Calculated properties

Nb2CuZn3 (P63/mmc), (10-10) surface, 13.0 Å film; PBEsol; work function 3.93 eV
(1 1 0)-oriented CoMoGe₄ surface (Pmc2₁), film 9.5 angstroms in thickness; HSE06; work function 4.73 eV
SrRuSi3 (I4mm), (100) surface, 6.3 Å film; HSE06; work function 3.65 eV
AgCu2Zn3 (P4/mmm), (110) surface, 6.0 Å film; r2SCAN; work function 4.56 eV
(112̄0)-oriented Ti₃HfC₂As₂ surface (P3m1), film 8.0 angstroms in thickness; HSE06; work function 4.22 eV
NiFe, (110) film, about 9 Å thick ({100} on the underlying cubic axes), with Cu for the outermost Fe; vdW-DF-cx; work function 4.67 eV
(1 1 0)-oriented Cu₃ScY₂ surface (P4/mmm), film 9.5 angstroms in thickness; r2SCAN+D3(BJ)-ATM; work function 3.31 eV
(112̄0)-oriented Au₂ScMgSi₂ surface (P6̄m2), film 4.2 angstroms in thickness; TM; work function 4.30 eV
In₂Mg₂Ca₃, (001)-cut slab, around 10 Å in thickness, indices relative to the ordered structure's axes, outermost Ca exchanged for Li; vdW-DF2; work function 3.58 eV
HfFe4Ge6 (I-42m), (100) surface, 9.1 Å film; PBEsol; work function 4.41 eV
BaCa3Pd (P63/mmc), (10-10) surface, 14.1 Å film; r2SCAN+SOC; work function 2.49 eV
(1 0 0)-oriented BiIn₂Au₂ surface (Cmc2₁), film 6.4 angstroms in thickness; HISS; work function 4.35 eV